DFT results

Crystal & Space group & Case & Functional & Remark & Surface energy [J/m²] & experiment \\
\hline
half-Heusler YAuSn(110) & - & thickness t = 9.4 Å & PET-OMAD-S (machine-learned potential) & - & 1.28 & - \\
C54 TiGe$_2$(100) & - & thickness t = 6.3 Å & DFT (PBE) & doubtful: it includes the strain energy of another functional's geometry & 1.52 & - \\
C1 Hf2 N2 V1(010) & Imm2 & thickness t = 6.6 Å & PET-OMat-S (machine-learned potential) & - & 1.20 & - \\
Br2 Cl3 Na5(100) & C2/m & thickness t = 18.2 Å & BLYP & doubtful: it includes the strain energy of another functional's geometry & 0.15 & - \\
Co1 Cs3 F6(110) & Fm$\bar{3}$m & thickness t = 10.2 Å & SevenNet-0 (machine-learned potential) & not the ground state; doubtful: the cells may differ in a second way, such as a distortion that only some of them made, so their differences needn't come from the stated change & 0.27 & - \\
C2 Sc1 V1(10$\bar{1}$0) & R$\bar{3}$m & thickness t = 5.3 Å & PET-OMat-S (machine-learned potential) & - & 2.57 & - \\
PtCu4 & R-3m & (10-11) surface, 9.1 Å film & MEAM (force field) & - & 1.43 & - \\
α-cristobalite-like CO$_2$(001) & - & thickness t = 8.5 Å & r2SCAN+D3(BJ) & - & -0.41 & - \\
Cd2 Mg1 Te5 Zn2(11$\bar{2}$0) & R3m & thickness t = 4.5 Å & DFT (PBEsol) & - & 0.25 & - \\
LaLuO3 & P3m1 & (11-20) surface, 3.8 Å film & MACE-MPA-0 (machine-learned potential) & - & 1.00 & - \\
Co1 Ge1 Ir1 Si1(100) & P2$_1$ & thickness t = 14.1 Å & DFT (PBE) & - & 1.16 & - \\
theta-Al$_2$O$_3$(100) & C2/m & thickness t = 5.8 Å & rigid-ion Morse (force field) & - & 1.70 & Al2O3 (phase not stated): mean surface energy 0.905 J/m² (polycrystal) \\
O5 Ta2(010) & Cmmm & thickness t = 6.5 Å & MACE-MPA-0 (machine-learned potential) & - & 0.70 & - \\
Cd1 Pb1(11$\bar{2}$0) & P$\bar{6}$m2 & thickness t = 6.8 Å & PET-OMat-S (machine-learned potential) & - & 0.19 & - \\
C2 Mo1 W1(10$\bar{1}$0) & P$\bar{3}$m1 & thickness t = 5.1 Å & MACE-MPA-0 (machine-learned potential) & - & 2.64 & - \\
Cr1 Na1 Se2(11$\bar{2}$0) & R$\bar{3}$m & thickness t = 5.6 Å & DFT (PBEsol) & - & 0.77 & - \\
GePbCSn & P3m1 & (11-20) surface, 8.1 Å film & r2SCAN meta-GGA & doubtful: it includes the strain energy of another functional's geometry & 0.52 & - \\
Bi1 Pd1(11$\bar{2}$0) & P6$_3$/mmc & thickness t = 6.4 Å & PET-MAD-S 1.6 (machine-learned potential) & - & 0.80 & - \\
C49 ZrSi$_2$(110) & - & thickness t = 10.7 Å & PET-OMat-S (machine-learned potential) & - & 1.70 & - \\
LiMg2Sn & Cm & (010) surface, 6.7 Å film & DFT (PBE) & doubtful: it includes the strain energy of another functional's geometry & 0.39 & - \\
FeMoAs2 & Pmn21 & (100) surface, 6.7 Å film & PET-OMat-S (machine-learned potential) & - & 1.32 & - \\
SrCdSi3 & I4mm & (100) surface, 7.0 Å film & DFT (PBEsol) & - & 0.65 & - \\
Mo2 W1(010) & Fmmm & thickness t = 6.7 Å & DFT (PBEsol) & - & 3.35 & - \\
cotunnite-type CaH2 & Pnma & (010) surface, 5.3 Å film & PET-OMAD-S (machine-learned potential) & - & 0.77 & - \\